First-principles data

compound & space group & system & functional & remark & result \\
\hline
amorphous SiO$_{2}$ with 4.1 OH/nm² & - & band of the antisymmetric Hf-O stretch of O bonded to C and Hf (mixed with the O-C stretch of CH3 bonded to O; one mode per cell) at the reacting site before the step O-H* + O-Hf(OMe)3* → (O)2Hf(OMe)2* + MeOH (earlier: Hf(OMe)4 monomer binds at O-H and loses OMe as MeOH), 1.5 nm² per periodic cell & rev-vdW-DF2 & such values missed their lab check in r2SCAN+rVV10; one small patch, and a learned potential made the glass; less sure, as it couples to atoms that were held & ω$_{harm}$ 488 cm^-1 \\
clean Mo(110) surface & - & band of the symmetric Co-C stretch of CH bonded to two C and Co (one mode per cell) at the reacting site after the step CoCp(CO)2 → Co(C5H5)(CO)* + CO*, 1.1 nm² per periodic cell & r2SCAN+rVV10 & such values missed their lab check in r2SCAN+rVV10; the product may have lower forms & ω$_{harm}$ 405 cm^-1; harmonic wavenumber with deuterium substituted for hydrogen 394 cm^-1 \\
zinc-blende GaAs & F-43m & Ga on As's site next to N on As's site, charge -1, Cs symmetry, local vibrational mode: the 2nd highest of 3 & r2SCAN & a nearby empty level may soften the modes too much; the cell may be too small & harmonic vibrational wavenumber 448 cm^-1; harmonic frequency calculated in the 64-atom host supercell with one k-point 447 cm^-1; harmonic wavenumber after ¹⁴N → ¹⁵N isotopic substitution at the defect N atom 434 cm^-1 \\
β-Si3N4 & P63/m & Ge on Si's site next to Mg on Si's site, charge -1, Cs symmetry, local vibrational mode: the highest of 2, mostly of atoms other than the defect's Mg & PBEsol at r2SCAN's lattice & - & harmonic vibrational wavenumber 1192 cm^-1 \\
hydroxylated α-Al2O3(0001), with 15.3 bridging OH per nm² & - & band of the C-H stretch of CH2 bonded to two C (the lower in wavenumber of 2 such; one mode per cell) at the reacting site after the step Ru(chd)(CO)3 → Ru(chd)(CO)2* + CO (chd = 1,3-cyclohexadiene), 1.4 nm² cell & PBEsol & such values missed their lab check in r2SCAN+rVV10; the product may have lower forms & ω$_{harm}$ 2925 cm^-1 \\
o-HfO$_{2}$ & Pca2$_{1}$ & hydrogen interstitial defect paired with aluminum on the hafnium site ($\mathrm{H_{i}}$–$\mathrm{Al_{Hf}}$), charge 0, C1 symmetry, local vibrational mode: the 2nd highest of 2, a bend or wag of H across its bond to O & PBEsol at r2SCAN's lattice & - & harmonic vibrational wavenumber 1109 cm^-1 \\
otherwise H-terminated Si(110) & - & band of the symmetric Sn-H stretch of SnH3 bonded to Si (one mode per cell) at the reacting site after the step SnH4(g) → SnH3* + H* (at two bonded surface atoms (bare Si and bare Si)), 1.3 nm² per periodic cell & r2SCAN+rVV10 & the product may have lower forms & ω$_{harm}$ 1891 cm^-1; anharmonic frequency (Morse estimate) 1826 cm^-1; harmonic wavenumber with deuterium substituted for hydrogen 1340 cm^-1 \\
amorphous InGaZnO4 with 6.9 OH per nm² & - & band of the O-H stretch of OH bonded to Ga (one mode per cell) at the reacting site after the step O-MoO2Cl* + H2O → O-MoO2(OH)* + HCl (earlier: MoO2Cl2 binds at O-H and loses Cl as HCl), 1.2 nm² cell & PBEsol & such values missed their lab check in r2SCAN+rVV10; one small patch, and a learned potential made the glass; the product may have lower forms & ω$_{harm}$ 3705 cm^-1 \\